Computed values

crystal & space group & method & E$_f$ [eV per atom] \\
\hline
Hf$_3$Te$_2$S$_2$Br$_4$ & P2/m & r²SCAN+rVV10 & -1.45 \\
La$_2$MgSnO$_6$ & R$\bar{3}$ & r²SCANh & -3.08 \\
Ra$_2$ZnWO$_6$ & Fm$\bar{3}$m & DFT (r2SCAN) & -2.61 \\
La2MgCrO6 & P21/c & DFT (PBE) & -2.87 \\
CuGe & P6$_3$/mmc & r²SCAN+rVV10 & 0.11 \\
Th2OsTe & R-3m & DFT (PBE) & -0.83 \\
LiCoTiNbO$_6$ & R3 & r²SCAN+U & -2.67 \\
MgOsO$_4$ & I4$_1$md & DFT (r2SCAN) & -1.71 \\
CaAgI3 & P-3m1 & r²SCAN+rVV10 & -1.22 \\
Ti4TaTc4 & I4mm & r²SCAN+rVV10 & -0.49 \\
lithium tetraselenophosphate (Li$_3$PSe$_4$) & Pmn2$_1$ & DFT (PBE) & -0.78 \\
CsCu$_2$I$_3$ & Cmcm & r²SCANh & -0.82 \\
GdAuCd & P$\bar{6}$2m & DFT (r2SCAN) & -0.69 \\
CsPd$_2$AuS$_4$ & C2/m & r²SCAN+rVV10 & -0.55 \\
Sc$_2$Zr$_3$Os$_4$Cl$_2$ & P$\bar{4}$m2 & DFT (PBE) & -0.81 \\
CaOs$_2$O$_6$ & P$\bar{3}$1m & DFT (r2SCAN) & -1.66 \\